Computed values

Compound  Symmetry  Case  Method  Ionization energy [eV]
Ti₂N₂O(0 1 0)  Cmc2₁, No. 36  12.0 Å film  LDA  5.02